Sc4IrCu2In (space group R-3m, #166), (11-20) surface plane, 9.3-Å-thick slab by hybrid DFT (HSE06) -> N(E) within ~0.2 eV of E_F 0.617 states/eV per atom